Within r2SCAN, CaPd₂Al₂ (No. 139) is found to have a computed band gap of 0.00 eV.
Within r2SCAN, Ba₂TiNbO₅S (No. 99) is found to have a computed band gap of 0.00 eV.